Q: What does HSE06 (partly with r2SCAN force constants) + T-matrix and Boltzmann transport give for a Mg_In center in ZnInGaO4 (R3m) (ordered approximant, net defect charge -1 e, 1×10²⁶ defects/m³, e-ph scattering omitted) (remark: the same calculation in r2SCAN missed its lab check on dopants that give free carriers; the real, disordered material conducts heat much less well)?
A: The average phonon-defect scattering rate at 0.5 THz due to the mass difference only is 0.0087 ns⁻¹, the average phonon-defect scattering rate at 1 THz due to the mass difference only is 0.13 ns⁻¹, the average phonon-defect scattering rate at 1.5 THz due to the mass difference only is 0.64 ns⁻¹, the average phonon-defect scattering rate at 2 THz due to the mass difference only is 1.5 ns⁻¹, the average phonon-defect scattering rate at 3 THz due to the mass difference only is 12 ns⁻¹ and the average phonon-defect scattering rate at 4 THz due to the mass difference only is 27 ns⁻¹.

Q: What does r2SCAN+rVV10//rev-vdW-DF2 give for the reaction Ir(CH2CHCHCH2)Cp(g) + 47/4 O2(g) → Ir(s) + 9 CO2(g) + 11/2 H2O(g) (remark: this method missed its lab check, putting depositions too far uphill)?
A: The reaction energy (electronic) is -50.10 eV, the thermodynamic driving force as ΔG of reaction at 200 °C, each gas at 1 bar is -50.68 eV, the thermodynamic driving force as ΔG of reaction at 300 °C, each gas at 1 bar is -50.88 eV and the thermodynamic driving force as ΔG of reaction at 400 °C, each gas at 1 bar is -51.08 eV.